First-principles data

GFN1-xTB (tight binding) gives Cu4I3Cl [P-43m] an energy relative to the composition-weighted average of CuI and CuCl in their F-43m forms of 17.68 meV/atom.